DFT results

Within LDA, orthorhombic Ga3PSb2 [Imm2, no. 44] is found to have a bulk modulus B of 65 GPa.